Simulation summary

DFT (PBEsol) run on Co7Ag (space group P-6m2), +1.2% uniaxial strain along [11-20] finished: computed band gap E_g = 0.00 eV
evGW0@r2SCAN run on alpha-cristobalite GeO2 (space group P41212), -1.6% uniaxial strain along [110] finished: computed band gap E_g = 6.71 eV [experiment: unstrained GeO2 (rutile, P42/mnm): band gap = 4.68 eV]
HSE06 hybrid DFT run on arsenopyrite-type rhodium diantimonide, -1.2% [100] uniaxial strain finished: computed band gap E_g = 0.19 eV
rVV10 run on C9H5N (space group P-1), at a pressure of 1 GPa finished: computed band gap E_g = 2.72 eV
SOGGA11 run on MoWSb3 (space group Cm), at a pressure of 2 GPa finished: computed band gap E_g = 0.00 eV
HISS run on LiHf2Cl6 (space group P-31m), at a pressure of 1 GPa finished: computed band gap E_g = 0.00 eV
M05-2X run on Rb2PbCl4 (space group C2/m) finished: computed band gap E_g = 6.75 eV
DFT (PBEsol) run on LiHfCoGe (space group F-43m), in the LiHfIrGe lattice finished: computed band gap E_g = 1.08 eV